Calculated properties

compound; space group; system; method; remark; energy relative to the P-6m2 order with 18% unlike pairs [meV/atom]
trigonal CrV2WN4; #156; P3m1 ordering, 9% unlike pairs; SevenNet-0 (machine-learned potential); -; -53.71
trigonal Cr2MoVN4; #156; P3m1 ordering, 4% unlike pairs; AM05; doubtful: it includes the strain energy of another functional's geometry; 9.103